Simulation summary

formula & system & theory & remark & alloy formation energy referenced to the corresponding BiSbSeTe$_2$ and BiSbSeS$_2$ sheets [meV atom⁻¹] \\
\hline
Bi$_3$Sb$_3$Se$_3$Te$_5$S & freestanding sheet & HSE06 hybrid DFT & doubtful: it includes the strain energy of another functional's geometry & -3.409 \\
Bi$_3$Sb$_3$Se$_3$TeS$_5$ & freestanding sheet & HSE06 hybrid DFT & doubtful: it includes the strain energy of another functional's geometry & -3.038 \\